Crystal & System & Theory & Remark & Isotropic hyperfine constant a(²⁹Si) [MHz] & ²⁹Si anisotropic hyperfine parameter b (with A∥ = a + 2b) [MHz] \\
\hline
zincblende SiC & Ag on the Si site (Ag$_{\mathrm{Si}}$), 3C polytype, charge -1, spin 1, about C3v symmetry, nucleus: Si with 4 C at 1.81 to 1.90 Å, 3.8 Å from the atom with the most spin, mean of 3 alike & r2SCAN on HSE06 geometries & the isotropic part lacks core polarization & -3.85 & -0.40 \\
diamond cubic Si & Pt–Zn defect pair (Pt$_{\mathrm{Si}}$–Zn$_{\mathrm{Si}}$), charge -1, spin 1/2, about Cs symmetry, nucleus: Si with 4 Si at 2.35 to 2.36 Å, 5.9 Å from the atom with the most spin, mean of 2 alike & PBEsol on HSE06 geometries & sensitive to the k-mesh; the isotropic part lacks core polarization & -19.9 & -1.56 \\